DFT results

Formula, Space group, Theory, Result
triclinic CrV₃S₆, P1, r2SCAN, E_form -1.15 eV/atom
monoclinic Ba₂Sn₂Sb₂As, C2/m, r2SCAN+rVV10, average QTAIM atomic volume of Ba 29.1 Å^3; average QTAIM atomic volume of Sn 28.2 Å^3; average QTAIM atomic volume of Sb 43.1 Å^3; average QTAIM atomic volume of As 34.5 Å^3
hexagonal BaZnBe₂O₄, P-62c, r2SCAN, n-type DOS effective mass 0.60 m_0; effective density of states in the conduction band at 300 K 1.2e+19 cm⁻³; splitting between the lowest and second-lowest conduction bands 0.25 eV; hole mass 1.5 m_0; hole DOS effective mass 2.3 m_0; VB effective density of states at 300 K 8.7e+19 cm⁻³
monoclinic Sc₆Zr₂N, C2/c, r2SCAN, density of electronic states at εF 0.73 per eV per atom